Calculations on InYAl2N4 (P-42m) (+1% biaxial strain in the (110) plane) with PBE yield an atomic volume of 13.8 Å³ per atom.
With PBEsol, we obtain for TaVCo2 (P4/mmm) (on the lattice of TaVRu2) an avg. NN distance r_NN of 2.577 angstrom and a mean bond length between the Co site and its 13 nearest neighbours of 2.755 angstrom.
Calculations on CuPtCo (P3m1, trigonal) with PBE yield a DOS near E_F (about ±0.2 eV) of 0.929 states/eV per atom, a ⟨v_F⟩ of 3.681 10⁵ m/s, a spin polarisation in the vicinity of the Fermi level of -63.16 % and a largest local magnetic moment (spin contribution) of 1.742 μ_B.
With PBE, we obtain for Zn₂SiO₄-II (remark: doubtful) a harmonic mean of the directional hole effective masses of 3.219 m₀.
With HSE06, we obtain for ordered Hf₀.₅Ti₀.₅O₂ (C2/m, monoclinic) (ε_biax = +2% in the (010) plane) a theoretical bandgap of 4.24 eV. When Hf0.5Ti0.5O2 (orthorhombic, Pbcn) is measured, the optical gap is 3.42 eV (film, annealed, indirect allowed transition, XPS Hf:Ti 0.38:0.62, optical absorption).
With PBEsol, we obtain for ordered NiGe₀.₅Si₀.₅ (P2₁/m, monoclinic) (uniaxially strained by -2.4% along [100]) a DOS near E_F (about ±0.2 eV) of 0.286 states/eV per atom and a uniaxial tensile stress (negative in compression) of -3.714 GPa.
With PBE, we obtain for InAlZnO4 (R3m) (+1% biaxial strain in the (0001) plane) an E(ε) − E(0) of 1.871 meV per atom and a direction-averaged in-plane stress σ_ip (positive for tension) of 2.557 GPa.
Calculations on ordered Ba₀.₅Sr₀.₅TiO₃ (Pmm2, orthorhombic) (under 3 GPa) with GLLB-SC (remark: doubtful) yield a harmonic mean of the directional hole effective masses of 1.416 m₀.
Calculations on wurtzite Si₀.₅Ge₀.₅ (uniaxially strained by -2% along [11̄00]) with PBE yield an a-axis length of 3.890 angstrom, a unit-cell edge length c of 6.522 angstrom, a density of 3.866 g/cm^3, an avg. NN distance r_NN of 2.396 angstrom, a minimum first-shell distance around Si of 2.396 angstrom and a d_max from Si to its first coordination shell of 2.433 angstrom.
With r2SCAN, we obtain for NiPdPtFe (Pmmm, orthorhombic) a DOS near E_F (about ±0.2 eV) of 0.601 states/eV per atom, a ⟨v_F⟩ of 4.170 10⁵ m/s, a spin polarisation in the vicinity of the Fermi level of -58.69 % and a largest local magnetic moment (spin contribution) of 3.403 μ_B.
With PW91, we obtain for IrPd (R3̄m, rhombohedral) (ε_biax = -1.2% in the (0001) plane) a theoretical bandgap of 0.00 eV.
Calculations on ordered MoGe₀.₅Sn₀.₅ (P3m1, trigonal) with SevenNet-l3i5 (machine-learned potential) yield a stiffness matrix element C11 of 102.6 GPa, a stiffness matrix element C12 of 130.0 GPa, a stiffness matrix element C13 of 78.73 GPa, a stiffness matrix element C33 of 149.0 GPa and a stiffness matrix element C44 of 30.73 GPa.
With PBE, we obtain for YAl3N4 (Cmmm) a theoretical bandgap of 1.75 eV.
With PBEsol, we obtain for Sc3CoB2C2 (Imm2) (+1% biaxial strain in the (010) plane) an atomic volume of 11.8 Å³ per atom.
Calculations on MoCu5 (R-3c) (+3% biaxial strain in the (0001) plane, other dimensions held) with PBEsol yield a DOS near E_F (about ±0.4 eV) of 0.820 states/eV per atom, an E(ε) − E(0) of 29.02 meV per atom and a direction-averaged in-plane stress σ_ip (positive for tension) of 11.37 GPa.
With PBEsol, we obtain for ordered LiTa₀.₅Nb₀.₅O₃ (C2, monoclinic) (ε_biax = -0.5% in the (100) plane) a d_max from Ta to its first coordination shell of 2.025 angstrom and a lattice strain Δd/d_0 of the (100) planes of 0.048 %.
Calculations on TiMo2NiGe8 (Pm) (-2% biaxial strain in the (010) plane) with PBE yield an a-axis length of 6.458 angstrom, a lattice constant b of 3.554 angstrom, a unit-cell edge length c of 8.326 angstrom, a density of 7.668 g/cm^3, an avg. NN distance r_NN of 2.554 angstrom and a minimum first-shell distance around Ti of 2.569 angstrom.
Calculations on Ge₃P₄ (Fd3̄m, cubic) with PBE yield an incompressibility of 74 GPa.
Calculations on MnCrPGe (P3m1, trigonal) with PBEsol (remark: not the ground state) yield a density of 7.085 g/cm^3, an avg. NN distance r_NN of 2.307 angstrom, an a-axis length of 2.933 angstrom, a unit-cell edge length c of 6.621 angstrom and a mean bond length between the Ge site and its 6 nearest neighbours of 2.486 angstrom.
With MACE-MPA-0 (machine-learned potential), we obtain for InGaAl2P4 (P3m1) a lowest q = 0 optical phonon frequency ν_opt (minus sign if imaginary) of 55.61 cm-1.
With SevenNet-l3i5 (machine-learned potential), we obtain for Al₆Cu₂AgCo (P3m1, trigonal) an enthalpy of formation of -0.25 eV per atom.
Calculations on InCuNiSn (F-43m) with PBEsol yield an enthalpy of formation of 0.32 eV per atom.
Calculations on Ca2TiGeN4 (I-4) (-3% biaxial strain in the (001) plane) with mBJ (remark: doubtful: the gap is so narrow that the bands may be inverted) yield a harmonic mean of the directional hole effective masses of 1.849 m₀.
Calculations on Sn₂HfSiO₈ (Pmmm, orthorhombic) (ε_biax = -1% in the (001) plane) with PBE yield a theoretical bandgap of 1.72 eV.